Calculated properties

p(2×1)-O/Mo(110) (0.5 ML, threefold hollow), Si atom (in C3H9Si; bonded to 3 C, and to O of the surface) of reacted SiMe3(OMe) (split into C3H9Si (on O) and CH3O (on Mo)), adsorbate coverage of 0.89 per nm² by r2SCAN+rVV10 (remark: other products may be lower) => shortest bond length Si-C 1.86 Å, longest bond length Si-C 1.87 Å, bond length Si-O (to the surface) 1.71 Å, height above the adsorbate-free surface's top heavy atom 2.0 Å